{"formula": "[Ba(C3H2O4)(H2O)6] in water", "case": "distorted dodecahedral, singlet, ligand bound by 2 carboxyl O; ligand, in any protonation state: malonate", "xc": "ωB97M-V/SMD//B3LYP-D4 with no outer waters", "lowest barium–carboxyl oxygen Wiberg bond order": 0.03, "max WBI(Ba–O_carboxyl)": 0.06, "smallest Ba–O(water) Wiberg bond index (WBI)": 0.03, "highest WBI among the Ba–H2O bonds": 0.04}